{"formula": "CH2OH adsorbed on Mo(321) precovered with 1.2 C6H6 per nm²", "case": "1.67 nm² cell", "xc": "optB88-vdW//rev-vdW-DF2", "remark": "the same calculation in rev-vdW-DF2 missed its lab check on clean surfaces; the clean surface's cell may differ in width", "E_ads − E_ads(clean surface), positive if weaker [eV]": 0.08}